First-principles data

At the Boltzmann equation in r2SCAN+U level, NiWO₄ (nickel tungstate) (#13) shows a wave-like tunneling fraction of the lattice thermal conductivity at 300 K from the Boltzmann transport equation with r2SCAN+U of 3.20 % and a mean relative phonon linewidth at 300 K (r2SCAN+U) of 1.6 %.

At the r²SCAN level, intermetallic SrLa₈Ir₄ (#12) shows a crystallographic density D_x of 7.01 g/cm^3, an E_hull (compound itself excluded from the hull) of 5 meV atom⁻¹, a cohesive energy (E_coh) of 5.37 eV/atom and an electronic DOS g(E_F) of 0.81 per eV per atom.

At the r²SCAN level, the (112) face of intermetallic HfTaRe (#74) shows a γ_surf of 3.1 J m⁻².

At the r2SCAN+U level, the manganese titanium fluoride MnTi₂F₉ (#164) shows an incompressibility of 87 GPa.

According to r²SCAN, intermetallic YPd₂In (#194) has a crystallographic density D_x of 8.56 g/cm^3, an E_hull (compound itself excluded from the hull) of -22 meV atom⁻¹, a cohesive energy (E_coh) of 4.56 eV/atom and an electronic DOS g(E_F) of 0.58 per eV per atom.

According to r²SCAN, the strontium beryllium oxide Sr₂BeO₃ (#64) has a volume of 13 Å^3/atom.

According to r2SCAN+U, the copper magnesium vanadium oxide Cu₃MgV₄O₁₄ (#1) has a calculated Kane energy E_P of the lowest direct interband transition of 0.01 eV, a calculated offset of the absorption edge above E_g of 0.26 eV, a Δn(589 nm) of 0.309 and a 589 nm refractive index of 2.41.

According to r²SCAN, the (130) face of intermetallic CaPdIn₂ (#63) has a work function of 3.7 eV.